formula, system, method, remark, ΔE_sol (host + rock-salt SrO → doped host + monoclinic HfO2) [eV per Sr], change in vacuum-level offset upon doping (face nearer the dopants minus far face) [eV]
"freestanding (010)-oriented Hf0.5Zr0.5O2 thin film 6 cation layers thick, cut from the ferroelectric orthorhombic Pca2_1 phase", "polar axis c, Hf and Zr in alternate planes, 2×1 cell, bare, doped with 1 Sr for Hf and 1 O vacancy per 53 Å² cell, dopants in the outermost cation layer", r2SCAN on r2SCAN+rVV10 geometries, not checked against measurements, -1.219, -1.52